Simulation summary

Q: What does rSCAN give for Si4GeC3 (P-43m) (remark: doubtful)?
A: The D(E) averaged from about 0.4 eV below to about 0.4 eV above E_F is 0.088 states/eV per atom.

Task: estimate the r²SCAN result for C1 Ge1 Re2 Y1 (#63).
Answer: D(E) averaged from about 0.4 eV below to about 0.4 eV above E_F 0.517 states/eV per atom

Task: estimate the PBEsol result for MgRuSn4 (I4/mcm) (remark: doubtful).
Answer: D(E) averaged from about 0.4 eV below to about 0.4 eV above E_F 0.214 states/eV per atom

Task: estimate the PBEsol result for Si5C3 (P1) (remark: doubtful: it relaxed to a cell whose proportions differ from the given one's by over 8%).
Answer: D(E) averaged from about 0.4 eV below to about 0.4 eV above E_F 0.115 states/eV per atom

Task: estimate the r²SCAN result for a neutral C interstitial in HfNbW2C3 (R3m) (28-atom cell).
Answer: D(E) averaged from about 0.4 eV below to about 0.4 eV above E_F 0.318 states/eV per atom

Q: What does r²SCAN+rVV10 give for zinc-site aluminum in La1 Zn2 (#227) (25% Al doping)?
A: The D(E) averaged from about 0.4 eV below to about 0.4 eV above E_F is 0.542 states/eV per atom.

Task: estimate the PBE+D3 result for strontium-site barium in MgCu2-type SrAl2 (6.25% Ba doping).
Answer: D(E) averaged from about 0.4 eV below to about 0.4 eV above E_F 0.492 states/eV per atom

Task: estimate the TPSS result for sodium-site cadmium in Ba1 Br1 N1 Na2 (#123) (25% Cd doping).
Answer: D(E) averaged from about 0.4 eV below to about 0.4 eV above E_F 0.187 states/eV per atom

Q: What does vdW-DF-cx give for FeRu (C2/m)?
A: The D(E) averaged from about 0.4 eV below to about 0.4 eV above E_F is 1.117 states/eV per atom, the Drude plasma energy ħω_p averaged over directions is 7.146 eV and the mean ρ_0 × λ over crystal directions is 4.723 10⁻¹⁶ Ω m².

Q: What does PBEsol give for Nb1 Te6 V2 (#12)?
A: The D(E) averaged from about 0.4 eV below to about 0.4 eV above E_F is 0.530 states/eV per atom.

Task: estimate the LDA result for oxygen-site nitrogen in Ag5 O6 Pb2 (#162) (16.7% N doping) (remark: doubtful).
Answer: D(E) averaged from about 0.4 eV below to about 0.4 eV above E_F 0.135 states/eV per atom

Q: What does PBEsol give for arsenic-site tellurium in As1 H1 Sr2 (#123) (-1% biaxial strain in the (001) plane (indexed on the ordered cell), 1 in 8)?
A: The D(E) averaged from about 0.4 eV below to about 0.4 eV above E_F is 0.121 states/eV per atom.

Task: estimate the PBE result for Ga substituting for Al (site 4 of 5) in NbMoAl10 (P312) (1 in 30) (remark: doubtful).
Answer: D(E) averaged from about 0.4 eV below to about 0.4 eV above E_F 0.317 states/eV per atom

Q: What does r²SCAN give for Al substituting for Si (6-fold site) in Ni4GeSi3 (Amm2) (8.33% Al)?
A: The D(E) averaged from about 0.4 eV below to about 0.4 eV above E_F is 0.257 states/eV per atom.

Task: estimate the PBE result for titanium-site tungsten in Be1 Co2 Ti1 (#225) (25% W doping) (remark: doubtful).
Answer: D(E) averaged from about 0.4 eV below to about 0.4 eV above E_F 0.522 states/eV per atom

Q: What does LDA give for a neutral silicon-on-platinum antisite defect (next to 2 Ge, 4 Pt and 4 Si) in ordered PtGe0.5Si0.5 (#26) (calculated in a cell of 32 atoms)?
A: The D(E) averaged from about 0.4 eV below to about 0.4 eV above E_F is 0.291 states/eV per atom.

Task: estimate the PBE result for Ag2 Co5 (#12).
Answer: D(E) averaged from about 0.4 eV below to about 0.4 eV above E_F 0.959 states/eV per atom, spin polarization near the Fermi level -65.80 % and max. atomic spin moment m_s 1.804 μ_B

Task: estimate the PBEsol result for a neutral carbon-site vacancy in ordered Ta0.5Nb0.5C (#166) (calculated in a cell of 28 atoms).
Answer: D(E) averaged from about 0.4 eV below to about 0.4 eV above E_F 0.357 states/eV per atom

Task: estimate the PBEsol result for MoSi2C3 (P3m1).
Answer: D(E) averaged from about 0.4 eV below to about 0.4 eV above E_F 0.306 states/eV per atom

Q: What does PBE give for Ru2 Si3 W1 Zr3 (#38)?
A: The D(E) averaged from about 0.4 eV below to about 0.4 eV above E_F is 0.397 states/eV per atom.

Task: estimate the PBEsol result for CoNi3Ge2Si2 (Pm).
Answer: D(E) averaged from about 0.4 eV below to about 0.4 eV above E_F 0.315 states/eV per atom

Task: estimate the r²SCAN+rVV10 result for silicon-site bismuth (site 1 of 5) in C5 Ge1 Si5 Sn1 (#156) (site fraction 1/20).
Answer: D(E) averaged from about 0.4 eV below to about 0.4 eV above E_F 0.139 states/eV per atom

Task: estimate the PBE result for neutral carbon at an interstitial site in La3 Sb1 Si3 (#187) (calculated in a cell of 28 atoms).
Answer: D(E) averaged from about 0.4 eV below to about 0.4 eV above E_F 0.469 states/eV per atom

Q: What does PBEsol give for Hg1 Se1 Te1 Zn1 (#160) (remark: doubtful)?
A: The D(E) averaged from about 0.4 eV below to about 0.4 eV above E_F is 0.049 states/eV per atom.